We ran r²SCAN on hexagonal Zr3PdAl3Si2 in P-62m, no. 189 and found that its rigidity modulus is 63.8 GPa, its E-modulus is 166 GPa, its Poisson's ratio σ is 0.30, its calculated density is 5.63 g/cc, its inverse volume compressibility is 141 GPa and its universal elastic anisotropy index is 0.68.
When orthorhombic MnGa2SbO8 in Cmmm, no. 65 is calculated with r2SCAN+U, the rigidity modulus is 102 GPa, the E-modulus is 264 GPa, the Poisson's ratio σ is 0.29, the calculated density is 5.99 g/cc, the inverse volume compressibility is 205 GPa and the universal elastic anisotropy index is 1.5.
We ran r²SCAN on cubic Sr12Au6Al in Im-3, no. 204 and found that its rigidity modulus is 7.9 GPa, its E-modulus is 21.1 GPa, its Poisson's ratio σ is 0.34, its calculated density is 5.48 g/cc, its inverse volume compressibility is 21.7 GPa and its universal elastic anisotropy index is 0.95.
When monoclinic BaC2O4·2H2O in P2_1/c, no. 14 is calculated with r2SCAN+rVV10, the rigidity modulus is 17.6 GPa, the E-modulus is 46.5 GPa, the Poisson's ratio σ is 0.32, the calculated density is 3.17 g/cc, the inverse volume compressibility is 42.7 GPa and the universal elastic anisotropy index is 0.83.